{"formula": "NbSe3", "sg": "P21/m", "xc": "rVV10", "ΔEf [eV atom⁻¹]": -0.6}